First-principles data

Task: estimate the DFT (r2SCAN) result for an O atom (bonded to 4 In at 2.07 to 2.28 Å) in a-InZnO (In:Zn = 5:1) (pristine structure from quench run 2) (remark: such values missed their lab check; a learned potential made the glass).
Answer: ¹⁷O QCC (C_Q) 3.86 MHz and EFG asymmetry parameter η 0.48

Q: What does r2SCAN with semicore states give for an O atom (bonded to 1 In, 1 Ga and 2 Zn at 1.88 to 2.16 Å) in a-InGaZnO (In:Ga:Zn = 2:1:2) (pristine structure from quench run 4) (remark: such values missed their lab check; a learned potential made the glass)?
A: The ¹⁷O QCC (C_Q) is 1.88 MHz.

Task: estimate the HSE06 on r2SCAN geometries result for an O atom (bonded to 2 In and 1 Ga; 2.80 Å from the defect) at an O vacancy holding one H (charge -1; as H on metal; the missing O was bonded to 2 In and 1 Ga; nearest metals In at 1.8 Å, Ga at 2.1 Å, In at 2.4 Å, In at 3.5 Å and Ga at 3.5 Å) in melt-quenched amorphous InGaZnO$_4$ (quench rate 270 K/ps) (remark: such values missed their lab check; a learned potential made the glass; it may ionize in a larger cell; metals trap two of the electrons, and in HSE06 such forms are almost never as stable as charge +1).
Answer: ¹⁷O QCC (C_Q) 6.16 MHz

Task: estimate the r2SCAN with semicore states result for an O atom (bonded to 2 In and 1 Ga at 1.85 to 2.14 Å) in amorphous In-Ga-Zn oxide (In:Ga:Zn = 4:2:3) (defect-free, quenched sample 5) (remark: such values missed their lab check; a learned potential made the glass).
Answer: ¹⁷O QCC (C_Q) 4.85 MHz

Task: estimate the r2SCAN with semicore states result for an O atom (bonded to 2 In and 1 Ga at 1.81 to 2.20 Å) in a-InGaZnO (In:Ga:Zn = 10:1:1) (pristine structure from quench run 4) (remark: such values missed their lab check; a learned potential made the glass).
Answer: ¹⁷O QCC (C_Q) 4.52 MHz

Task: estimate the HSE06 on r2SCAN geometries result for an O atom (bonded to 3 In and 1 Zn; 3.87 Å from the defect) at interstitial H (charge +1; as a hydroxyl; nearest metals In at 2.6 Å, Ga at 2.6 Å, In at 2.8 Å, In at 3.1 Å and In at 3.1 Å) in amorphous In-Ga-Zn oxide (In:Ga:Zn = 3:2:1) (remark: such values missed their lab check; a learned potential made the glass; includes a lasting rearrangement of the glass).
Answer: ¹⁷O QCC (C_Q) 1.96 MHz

Q: What does HSE06 on r2SCAN geometries give for an O atom (bonded to 1 In, 2 Ga and 1 Zn; 2.87 Å from the defect) at an O vacancy holding one H (charge +1; as H on metal; the missing O was bonded to 1 In, 1 Ga and 1 Zn; nearest metals Ga at 1.8 Å, Zn at 2.0 Å, In at 2.5 Å, Zn at 3.3 Å and In at 3.8 Å) in a-InGaZnO (In:Ga:Zn = 5:1:6) (remark: such values missed their lab check; a learned potential made the glass)?
A: The ¹⁷O QCC (C_Q) is 2.98 MHz.

Q: What does DFT (r2SCAN) give for an O atom (bonded to 2 In and 1 Ga at 1.83 to 2.18 Å) in a-InGaO (In:Ga = 3:1) (pristine structure from quench run 3) (remark: such values missed their lab check; a learned potential made the glass)?
A: The ¹⁷O QCC (C_Q) is 6.20 MHz and the EFG asymmetry parameter η is 0.35.

Task: estimate the LAK on r2SCAN geometries result for an O atom (bonded to 1 In, 1 Ga and 2 Zn; 3.41 Å from the defect) at interstitial H (charge -1; as a hydroxyl; nearest metals Zn at 2.4 Å, Zn at 2.4 Å, Zn at 2.6 Å, Ga at 2.7 Å and Ga at 2.8 Å) in amorphous In-Ga-Zn oxide (In:Ga:Zn = 1:3:6) (remark: such values missed their lab check; a learned potential made the glass; metals trap two of the electrons, and in HSE06 such forms are almost never as stable as charge +1; includes a lasting rearrangement of the glass).
Answer: ¹⁷O QCC (C_Q) -3.00 MHz

Task: estimate the LAK on r2SCAN geometries result for an O atom (bonded to 4 In; 3.58 Å from the defect) at interstitial H (charge +1; as a hydroxyl; nearest metals In at 2.4 Å, In at 2.4 Å, In at 2.8 Å, In at 2.9 Å and In at 3.3 Å) in non-crystalline In$_2$O$_3$ (remark: such values missed their lab check; a learned potential made the glass).
Answer: ¹⁷O QCC (C_Q) -1.01 MHz

Task: estimate the r2SCAN with semicore states result for an O atom (bonded to 4 In at 2.07 to 2.18 Å) in a-InGaO (In:Ga = 2:1) (pristine structure from quench run 1) (remark: such values missed their lab check; a learned potential made the glass).
Answer: ¹⁷O QCC (C_Q) -2.40 MHz

Task: estimate the LAK on r2SCAN geometries result for an O atom (bonded to 2 In and 2 Zn at 2.02 to 2.15 Å) in a-InGaZnO (In:Ga:Zn = 2:1:1) (pristine structure from quench run 5) (remark: such values missed their lab check; a learned potential made the glass).
Answer: ¹⁷O QCC (C_Q) 1.52 MHz

Task: estimate the HSE06 on r2SCAN geometries result for an O atom (bonded to 1 In and 3 Zn; 2.70 Å from the defect) at interstitial H (charge -1; as a hydroxyl; nearest metals Zn at 2.5 Å, In at 2.5 Å, Zn at 2.6 Å, Zn at 2.6 Å and In at 2.7 Å) in a-InGaZnO (In:Ga:Zn = 1:1:4) (remark: such values missed their lab check; a learned potential made the glass; it may ionize in a larger cell; metals trap two of the electrons, and in HSE06 such forms are almost never as stable as charge +1; includes a lasting rearrangement of the glass).
Answer: ¹⁷O QCC (C_Q) -1.91 MHz

Task: estimate the LAK on r2SCAN geometries result for an O atom (bonded to 1 In, 2 Ga and 1 Zn; to 2 Ga and 1 Zn without the defect; 2.41 Å from the defect) at interstitial H (charge -1; as H on metal; nearest metals Ga at 1.7 Å, Zn at 1.7 Å, Ga at 2.5 Å, Zn at 2.7 Å and Ga at 3.0 Å) in a-InGaZnO (In:Ga:Zn = 1:2:1) (remark: such values missed their lab check; a learned potential made the glass; usually not the lowest form at this charge; includes a lasting rearrangement of the glass).
Answer: ¹⁷O QCC (C_Q) 1.82 MHz

Q: What does HSE06 on r2SCAN geometries give for an O atom (bonded to 1 In and 2 Ga; to 2 In and 2 Ga without the defect; 1.44 Å from the defect) at interstitial H (charge +1; as a hydroxyl; nearest metals Ga at 2.5 Å, Ga at 2.5 Å, In at 2.6 Å, Ga at 2.7 Å and In at 3.1 Å) in amorphous In-Ga-Zn oxide (In:Ga:Zn = 2:2:1) (remark: such values missed their lab check; a learned potential made the glass)?
A: The ¹⁷O QCC (C_Q) is 2.26 MHz.

Q: What does DFT (r2SCAN) give for an O atom (bonded to 4 In and 1 Zn; to 3 In and 1 Zn without the defect; 1.66 Å from the defect) at an O vacancy (charge +2; the missing O was bonded to 2 In and 1 Zn; nearest metals In at 2.1 Å, Zn at 2.2 Å, In at 2.3 Å, Zn at 2.9 Å and In at 2.9 Å) in a-InZnO (In:Zn = 1:1) (remark: such values missed their lab check; a learned potential made the glass)?
A: The ¹⁷O QCC (C_Q) is -1.72 MHz and the EFG asymmetry parameter η is 0.60.